Computed values

Compound, System, Functional, Remark, "Energy of adsorption, negative when adsorption is favorable [eV]"
toluene adsorbed on α-cristobalite SiO2(101) with 4.9 single silanols per nm², "undissociated, 0.61 molecules/nm²", ωB97M-V//r²SCAN+rVV10, the same calculation in r2SCAN+rVV10 missed its lab check, -0.68